Calculated properties

When a free-standing (10-10) film of 13 cation layers cut from α (corundum, R-3c) Ga2O3 (indexed on a 5.0 × 5.0 × 13.4 Å cell, bare) is calculated with r²SCAN+rVV10 (remark: not checked against measurements), the mean bond length in cation layer 1 (counted from the surface, mean of both faces) is 1.862 Å, the mean bond length in cation layer 2 (counted from the surface, mean of both faces) is 1.993 Å, the mean bond length in cation layer 3 (counted from the surface, mean of both faces) is 1.972 Å, the mean bond length in cation layer 4 (counted from the surface, mean of both faces) is 1.985 Å, the mean bond length in cation layer 5 (counted from the surface, mean of both faces) is 1.982 Å and the mean bond length in cation layer 6 (counted from the surface, mean of both faces) is 1.985 Å.
When a free-standing α-PbO$_{2}$-type (Pbcn) SnO$_{2}$(110) slab with 4 cation layers (top and bottom surfaces each with 2 HF added per 39 Å², Miller indices of the 4.7 × 5.7 × 5.2 Å cell) is calculated with r²SCAN+rVV10 (remark: not checked against measurements), the mean bond length in cation layer 1 (counted from the surface, mean of both faces) is 2.052 Å and the mean bond length in cation layer 2 (counted from the surface, mean of both faces) is 2.063 Å.